Simulation summary

The Va_O-F_O complex in alpha-quartz SiO2 (charge 0, spin 1/2, about C1 symmetry, nucleus: O with 2 Si at 1.61 to 1.62 Å, 3.19 Å from the atom with the most spin) was studied in r2SCAN on HSE06 geometries, where its oxygen-17 quadrupole coupling constant (QCC) equals -5.24 MHz and its Voronoi atomic spin population ρ equals 0.033 electrons.